adsorbed CH2C(O)CHCC on Rh(100) by r2SCAN+rVV10//rev-vdW-DF2 (remark: the same calculation in rev-vdW-DF2 missed its lab check) → ΔE_form with CH4, H2O and H2 gases as the energy reference 5.25 eV
interstitial F at the metastable form of the coincidence interface of Si-terminated NiSi2(111) with N-terminated TiN(111), interfacial solute density of one atom per 0.88 nm², 7:12 surface cells in coincidence at 10.9°, TiN side strained by -2.8% and -2.8% by DFT-PBEsol (remark: the same calculation in r2SCAN missed its lab check; an idealized interface, with no sites tried inside the TiN; the clean interface may be only metastable; the fracture surfaces are metastable; the conductor would break within itself first) → Rice-Wang change in work of separation per solute atom, solute on the TiN fracture surface (negative if embrittling) -1.22 eV
ZrHfO4 in Cmmm, #65, cerium-on-zirconium substitution (CeZr) by hybrid DFT (HSE06) → nearest-neighbour Ce–O distance, charge state 0 2.19 Å, off-centre displacement of the Ce atom at charge 0 0.00 Å, nearest-neighbour Ce–O distance, charge state -1 2.27 Å, off-centre displacement of the Ce atom at charge -1 0.00 Å
adsorbed Ni(PF3)4 on Al/Ni-terminated NiAl(110) by detailed balance with unit sticking on r2SCAN+rVV10//rev-vdW-DF2 (remark: the same calculation in rev-vdW-DF2 missed its lab check on binding energies) → base-10 logarithm of the desorption rate constant in s⁻¹ at 200 °C 12.1, base-10 logarithm of the desorption rate constant in s⁻¹ at 300 °C 12.9, base-10 logarithm of the desorption rate constant in s⁻¹ at 400 °C 13.4